Simulation summary

Crystal; Symmetry; Functional; Remark; Energy of mixing from SnSi5N8 and SnGe5N8 in the Pm structure [meV/atom]
SnSiGe4N8; Pm; LDA; -; 15.79
SnSi2Ge3N8; Pm; r2SCAN+D3(BJ)-ATM; doubtful: it includes the strain energy of another functional's geometry; -2.720